Simulation summary

| compound | symmetry | theory | volume per atom [Å^3/atom] |
|---|---|---|---|
| InBNP | R3m, #160 | WC | 13.7 |
| YInGe2O7 | C2, #5 | SevenNet-0+D3(BJ) (machine-learned potential) | 13.6 |
| HfNb2MoO6 | R3, #146 | DFT-PBEsol | 11.5 |
| Cu2ZnSnS2TeSe | Cm | DFT (LDA) | 21.7 |
| BaVZnF6 | P312, #149 | r²SCAN+D3(BJ) | 15.7 |
| Mg4CuAg2 | R-3m | DFT-PBEsol | 18.7 |
| SnMgSe2 | P63mc, #186 | sX-LDA | 27.0 |
| NaMgAsO4 | I-4, #82 | SevenNet-0 (machine-learned potential) | 15.9 |